First-principles data

Task: estimate the CCSD(T)//PBE0-D3(BJ) result for the gas-phase reaction MnCp2 → MnCp + Cp (remark: not checked against measurements; a ground state's spin is unsure).
Answer: bond dissociation enthalpy at 298 K 296.2 kJ/mol

Q: What does r²SCAN-D4//PBE0-D3(BJ) give for the gas-phase reaction Mg(vinyl)Cl → MgCl + vinyl (remark: not checked against measurements)?
A: The bond dissociation enthalpy at 298 K is 268.3 kJ/mol.

Task: estimate the CCSD(T)//PBE0-D3(BJ) result for the gas-phase reaction TaCl(NMe2)4 → TaCl(NMe2)3 + NMe2 (remark: not checked against measurements).
Answer: bond dissociation enthalpy at 298 K 307.0 kJ/mol

Task: estimate the CCSD(T)//PBE0-D3(BJ) result for the gas-phase reaction ScCp2(OSiMe3) → ScCp2 + OSiMe3 (remark: not checked against measurements).
Answer: bond dissociation enthalpy at 298 K 540.7 kJ/mol

Task: estimate the r²SCAN-D4//PBE0-D3(BJ) result for the gas-phase reaction Pb(NEtMe)2 → Pb(NEtMe) + NEtMe (remark: not checked against measurements).
Answer: bond dissociation enthalpy at 298 K 171.6 kJ/mol

Q: What does r²SCAN-D4//PBE0-D3(BJ) give for the gas-phase reaction BMe2Ph → BMe2 + Ph (remark: not checked against measurements)?
A: The bond dissociation enthalpy at 298 K is 448.6 kJ/mol.

Task: estimate the CCSD(T)//PBE0-D3(BJ) result for the gas-phase reaction SnCl3(acac) → SnCl2(acac) + Cl (acac: acetylacetonato).
Answer: bond dissociation enthalpy at 298 K 340.4 kJ/mol

Q: What does PBE0-D3(BJ) give for the gas-phase reaction YCp3(thf) → YCp3 + THF (thf: tetrahydrofuran) (remark: not checked against measurements)?
A: The bond dissociation enthalpy at 298 K is 57.3 kJ/mol and the reaction entropy at 298 K and 1 bar is 170 J/(mol K).

Q: What does CCSD(T)//PBE0-D3(BJ) give for the gas-phase reaction GeH3(OEt) → GeH2(OEt) + H?
A: The bond dissociation enthalpy at 298 K is 352.4 kJ/mol.

Q: What does ωB97M(2)//PBE0-D3(BJ) give for the gas-phase reaction TiCl4(NCMe) → TiCl4 + MeCN (NCMe: acetonitrile) (remark: not checked against measurements)?
A: The bond dissociation enthalpy at 298 K is 34.1 kJ/mol.

Task: estimate the PBE0-D3(BJ) result for the gas-phase reaction HfCl4(CO) → HfCl4 + CO (remark: not checked against measurements).
Answer: bond dissociation enthalpy at 298 K 25.7 kJ/mol and reaction entropy at 298 K and 1 bar 130 J/(mol K)

Q: What does ωB97M-V//PBE0-D3(BJ) give for the gas-phase reaction AlMe2(OEt) → AlMe(OEt) + Me (remark: not checked against measurements)?
A: The bond dissociation enthalpy at 298 K is 356.2 kJ/mol, the Gibbs energy of reaction at 298 K and 1 bar is 311 kJ/mol, the Gibbs energy of reaction at 500 K and 1 bar is 280 kJ/mol and the Gibbs energy of reaction at 700 K and 1 bar is 248 kJ/mol.

Q: What does CCSD(T)//PBE0-D3(BJ) give for the gas-phase reaction AlMe2(SiMe3) → AlMe2 + SiMe3 (remark: not checked against measurements)?
A: The bond dissociation enthalpy at 298 K is 287.7 kJ/mol.

Q: What does r²SCAN-D4//PBE0-D3(BJ) give for the gas-phase reaction CoF2 → CoF + F (remark: the program warned about an electronic state)?
A: The bond dissociation enthalpy at 298 K is 528.8 kJ/mol.

Q: What does r²SCAN-D4//PBE0-D3(BJ) give for the gas-phase reaction ZnMe(tBu) → ZnMe + tBu (remark: the same calculation in ωB97M-V missed its lab check)?
A: The bond dissociation enthalpy at 298 K is 222.5 kJ/mol.

Task: estimate the CCSD(T)//PBE0-D3(BJ) result for the gas-phase reaction NF2Cl → NF2 + Cl (remark: not checked against measurements).
Answer: bond dissociation enthalpy at 298 K 144.1 kJ/mol

Task: estimate the PBE0-D3(BJ) result for the gas-phase reaction In(OAc)3 → In(OAc)2 + OAc (remark: not checked against measurements).
Answer: bond dissociation enthalpy at 298 K 379.6 kJ/mol and reaction entropy at 298 K and 1 bar 192 J/(mol K)

Task: estimate the ωB97M-V//PBE0-D3(BJ) result for the gas-phase reaction W(SiMe3)F5 → WF5 + SiMe3 (remark: not checked against measurements).
Answer: bond dissociation enthalpy at 298 K 189.6 kJ/mol, Gibbs energy of reaction at 298 K and 1 bar 132 kJ/mol, Gibbs energy of reaction at 500 K and 1 bar 91 kJ/mol and Gibbs energy of reaction at 700 K and 1 bar 52 kJ/mol

Q: What does r²SCAN-D4//PBE0-D3(BJ) give for the gas-phase reaction MgCp(NHtBu) → MgCp + NHtBu (remark: not checked against measurements)?
A: The bond dissociation enthalpy at 298 K is 297.9 kJ/mol.

Q: What does ωB97M-V//PBE0-D3(BJ) give for the gas-phase reaction In(iPr-amd)3 → In(iPr-amd)2 + iPr-amd (iPr-amd: N,N'-diisopropylacetamidinato) (remark: not checked against measurements)?
A: The bond dissociation enthalpy at 298 K is 352.9 kJ/mol, the Gibbs energy of reaction at 298 K and 1 bar is 283 kJ/mol, the Gibbs energy of reaction at 500 K and 1 bar is 233 kJ/mol and the Gibbs energy of reaction at 700 K and 1 bar is 184 kJ/mol.

Q: What does ωB97M(2)//PBE0-D3(BJ) give for the gas-phase reaction RhBr2 → RhBr + Br (remark: not checked against measurements; spin-orbit coupling is treated only roughly)?
A: The bond dissociation enthalpy at 298 K is 253.6 kJ/mol.

Task: estimate the ωB97M(2)//PBE0-D3(BJ) result for the gas-phase reaction AlMe → Al + Me (remark: not checked against measurements).
Answer: bond dissociation enthalpy at 298 K 304.6 kJ/mol

Task: estimate the ωB97M-V//PBE0-D3(BJ) result for the gas-phase reaction Ag(thd) → Ag + thd (thd: 2,2,6,6-tetramethyl-3,5-heptanedionato) (remark: not checked against measurements).
Answer: bond dissociation enthalpy at 298 K 250.7 kJ/mol, Gibbs energy of reaction at 298 K and 1 bar 204 kJ/mol, Gibbs energy of reaction at 500 K and 1 bar 171 kJ/mol and Gibbs energy of reaction at 700 K and 1 bar 139 kJ/mol

Task: estimate the CCSD(T)//PBE0-D3(BJ) result for the gas-phase reaction Te(SiH3)2 → Te(SiH3) + SiH3 (remark: spin-orbit coupling is treated only roughly).
Answer: bond dissociation enthalpy at 298 K 263.6 kJ/mol

Q: What does PBE0-D3(BJ) give for the gas-phase reaction SiF4(AsH3) → SiF4 + AsH3 (remark: not checked against measurements; a ligand is only loosely held)?
A: The bond dissociation enthalpy at 298 K is 3.3 kJ/mol and the reaction entropy at 298 K and 1 bar is 92 J/(mol K).

Q: What does r²SCAN-D4//PBE0-D3(BJ) give for the gas-phase reaction BiEt → Bi + Et (remark: not checked against measurements)?
A: The bond dissociation enthalpy at 298 K is 136.9 kJ/mol.

Task: estimate the CCSD(T)//PBE0-D3(BJ) result for the gas-phase reaction Zr(iPr)(NMe2)3 → Zr(NMe2)3 + iPr (remark: not checked against measurements).
Answer: bond dissociation enthalpy at 298 K 271.4 kJ/mol

Q: What does r²SCAN-D4//PBE0-D3(BJ) give for the gas-phase reaction Si(SiMe3)(OMe)3 → Si(OMe)3 + SiMe3?
A: The bond dissociation enthalpy at 298 K is 311.9 kJ/mol.

Q: What does CCSD(T)//PBE0-D3(BJ) give for the gas-phase reaction ZnMe2(NH2Me) → ZnMe2 + MeNH2 (remark: not checked against measurements)?
A: The bond dissociation enthalpy at 298 K is 37.9 kJ/mol.

Task: estimate the PBE0-D3(BJ) result for the gas-phase reaction Zr(MeCp)Br3 → Zr(MeCp)Br2 + Br (remark: not checked against measurements).
Answer: bond dissociation enthalpy at 298 K 389.7 kJ/mol and reaction entropy at 298 K and 1 bar 147 J/(mol K)

Q: What does r²SCAN-D4//PBE0-D3(BJ) give for the gas-phase reaction RuCp(allyl)(CO) → RuCp(CO) + allyl (remark: not checked against measurements)?
A: The bond dissociation enthalpy at 298 K is 339.8 kJ/mol.

Q: What does ωB97M(2)//PBE0-D3(BJ) give for the gas-phase reaction B(OH)2 → B(OH) + OH (remark: not checked against measurements)?
A: The bond dissociation enthalpy at 298 K is 410.9 kJ/mol.